Computed values

- InGaAl2N4 (Cm, monoclinic), (0 1 0) surface, 4.8 Å thick film: PBE+D3(BJ) (remark: doubtful: it includes the strain energy of another functional's geometry) surface energy σ 2.08 J/m²
- HfZrSi2 (Pmc2_1, orthorhombic), (0 1 0) surface, 5.3 Å thick film: PW91 (remark: doubtful: it includes the strain energy of another functional's geometry) surface energy σ 2.23 J/m²
- KLaHf2O6 (Imm2, orthorhombic), (1 0 0) surface, 5.9 Å thick film: r2SCAN (remark: doubtful: it includes the strain energy of another functional's geometry) surface energy σ 1.11 J/m²
- NiAs-type chromium monoselenide, (10-10) surface, 13.1 Å thick film: CHGNet 0.3.0 (machine-learned potential) (remark: not the ground state) surface energy σ 0.27 J/m²
- RuNi2Cu2 (C2/m, monoclinic), (0 0 1) surface, 12.2 Å thick film: PBEsol surface energy σ 2.11 J/m²
- cubic disilver oxide (Pn-3m, cubic), (1 1 1) surface, 8.2 Å thick film: LDA (remark: doubtful: it includes the strain energy of another functional's geometry) surface energy σ 0.77 J/m²
- rock-salt calcium monotelluride (Fm-3m, cubic), (1 1 0) surface, 6.7 Å thick film: LAK (remark: doubtful: it includes the strain energy of another functional's geometry) surface energy σ 0.71 J/m²
- hcp Zn (P63/mmc), (10-10) surface, 6.9 Å film: PET-OMAD-S (machine-learned potential) surface energy σ 0.68 J/m² [experiment: Zn (P63/mmc): mean surface energy = 0.83 J/m² (at melting point)]